Computed values

Q: What does DD-PBE0 on HSE06 geometries give for a vacancy of Ge next to a vacancy of O in rutile GeO2 (P42/mnm) (charge -1, spin 1/2, about Cs symmetry, nucleus: Ge with 6 O at 1.78 to 1.95 Å, 3.34 Å from the atom with the most spin, mean of 2 alike)?
A: The ⁷³Ge NQCC (eQV_zz/h) is 43.9 MHz and the Voronoi spin population of the atom is -0.001 electrons.